Computed values

At the PET-OMAD-S (machine-learned potential) level, La4BiAsPTe [P2/m] shows a mixing enthalpy with respect to P2/m La₄BiAs₂Te and P2/m La₄BiP₂Te of 1.364 meV atom⁻¹. At the DFT (PBEsol) level, a (110)-oriented film of WRh (thickness ≈ 8 Å, indexed as {100} in the underlying cubic cell, Ni substituted for the outermost Rh) shows a computed VBM–CBM gap of 0.00 eV. At the DFT (PBEsol) level, NaCu2CaYS4 [P-42m] (remark: doubtful: the cell and its end members may not have kept one structure) shows a mixing enthalpy with respect to P-43m Na₃CaYS₄ and P-43m Cu₃CaYS₄ of -33.87 meV atom⁻¹. According to r2SCAN+D3(BJ)-ATM, Cd substituting for In in InPO4 [I41/amd] (1 in 6) has a total spin moment per cell of 1 μB and a largest on-site spin moment of 0.082 μB. According to BEEF-vdW, Ag5ZnP [P4/mmm] has a density of states within about 0.4 eV of the Fermi energy of 0.318 states/eV per atom. According to hybrid DFT (HSE06), the point defect As_{O} in RuO₂ (ruthenium dioxide) [Pa-3] (substitution level 1/16) has a substitution energy of 3.89 eV. At the DFT (r2SCAN) level, the point defect Cs_{Rb} in Rb₂VF₄ [I4/mmm] (substitution level 1/8) shows a total spin moment per cell of 0.000 μB and a largest on-site spin moment of 2.412 μB. According to DFT-LDA, the neutral point defect V_{P} in LaIrSiP [P4/nmm] (supercell size: 32 atoms, reference: pure elements) (remark: doubtful: it includes the strain energy of another functional's geometry) has an E_f of 1.94 eV. At the mBEEF level, the neutral point defect V_{Bi} in Ca₂BiO₄ [Fd-3m] (supercell size: 56 atoms, reference: pure elements) (remark: doubtful: it includes the strain energy of another functional's geometry) shows an E_f of 6.23 eV. At the MS1 level, Sc₂ZrNiAu₂Al₃(010) surface [Amm2] (thickness t = 18.7 Å) shows a density of states within about 0.2 eV of the Fermi energy of 0.588 states/eV per atom. At the DFT (PBEsol) level, the (100) surface of BaCa2Au2 [I4/mmm] (7.2 Å film) shows a density of states within about 0.2 eV of the Fermi energy of 0.692 states/eV per atom. At the r2SCAN-L level, the point defect Zr_{Ba} in rock salt barium oxide (substitution level 1/16) (remark: doubtful) shows a total spin moment per cell of 0.430 μB and a largest on-site spin moment of 0.009 μB. At the DFT (PBEsol) level, the neutral point defect Pt_{Ni} in Y₃Pt₂Ni [P2₁/m] (supercell size: 24 atoms, reference: pure elements) shows an E_f of -1.55 eV. At the DFT (r2SCAN) level, Ba₃Ag₂Sn₂(010) surface [C2/m] (thickness t = 9.9 Å) shows an average nearest-neighbor distance ⟨dNN⟩ of 3.076 Å, a slab thickness between the outermost nuclei of 7.689 Å and a shortest interatomic distance d_min of 2.788 Å. According to hybrid DFT (HSE06), MgAgInSe₃(010) surface [Cm] (thickness t = 4.2 Å) has a conduction band minimum below the vacuum level of 3.56 eV. At the SevenNet-0 (machine-learned potential) level, Ba₄MnCuSi₆ [Fmm2] (remark: not the ground state) shows a formation energy of -0.39 eV/atom. According to DFT (PBEsol), the point defect Na_{Ti} (15-fold site) in D88 pentatitanium trisilicide (substitution level 1/20) has a substitution energy of 3.01 eV. According to r2SCANh, the point defect Hf_{Cu} in wurtzite-stannite MgCu₂SiS₄ (substitution level 1/8) (remark: doubtful: differences from other cells or methods may come from unequal k-meshes, smearings or other settings) has a largest on-site spin moment of 0.474 μB. According to SevenNet-0 (machine-learned potential), SrMgGa₄ [P6/mmm] has a V/N of 22.0 Å^3/atom. According to hybrid DFT (HSE06), HfIrCoAl [F-43m] (remark: doubtful: it includes the strain energy of another functional's geometry) has a formation energy of -0.99 eV/atom. According to HSEsol, the neutral point defect V_{S} (site 1 of 2) in Ge₇S₂SeTe₄ [Cm] (42-atom supercell) has a computed electronic gap between occupied and empty levels of 0.078 eV. According to r2SCAN+rVV10, the point defect Cd_{In} in InAsS₄ [I-4] (substitution level 1/5) (remark: doubtful: it includes the strain energy of another functional's geometry) has a substitution energy of 1.61 eV. At the PBEsol+DMFT level, a sheet of CuV2F12 [P-1] (1 layer) shows a computed VBM–CBM gap of 2.29 eV. According to DFT (r2SCAN), AcRhH₆ [R-3m] has a length of lattice vector a of 4.805 Å and a cell parameter along the c axis of 12.14 Å. At the DFT (PBEsol) level, the neutral point defect V_{Cd} (site 2 of 3) in Cd₃Hg₃Se₂Te₄ [P1] (24-atom supercell) shows a computed widest gap in the density of states around EF of 0.430 eV and a computed electronic gap between occupied and empty levels of 0.000 eV. According to DFT (PBEsol), the point defect P_{Ge} in CaMgGe [Pnma] (substitution level 1/8) has a computed electronic gap between occupied and empty levels of 0.000 eV. Measurements on CoSi (FeSi type, P213) find a formation enthalpy of -0.52 eV/atom. According to DFT (r2SCAN), CoSi (cobalt monosilicide) [P2₁/c] has a formation energy of -0.47 eV/atom. According to SevenNet-l3i5 (machine-learned potential), the point defect P_{Te} in Nb₅Te₄ [I4/m] (substitution level 1/12) has a substitution energy of -1.06 eV. At the hybrid DFT (HSE06) level, Bi substituting for Cd in wurtzite-stannite Cu2CdGeS4 [Pmn21] (1 in 4) (remark: doubtful: it includes the strain energy of another functional's geometry) shows a substitution energy of 2.43 eV. At the HSE12s level, Sc₅AsSe₅ [C2/m] shows a density of states within about 0.4 eV of the Fermi energy of 0.274 states/eV per atom. According to DFT (PBEsol), Co₁₀Ni₅Pt [Immm] has a density of states within about 0.4 eV of the Fermi energy of 1.108 states/eV per atom, a spin polarisation near the Fermi level of -64.27 %, a largest on-site spin moment of 1.683 μB and a mixing enthalpy with respect to Cmmm Co₅Pt₃ and Cmmm Co₅Ni₃ of 0.766 meV atom⁻¹. According to hybrid DFT (HSE06), Y₆Rh₅Ga(001) surface [Immm] (thickness t = 7.2 Å) (remark: doubtful: it includes the strain energy of another functional's geometry) has a γ_surf of 1.31 J m-2.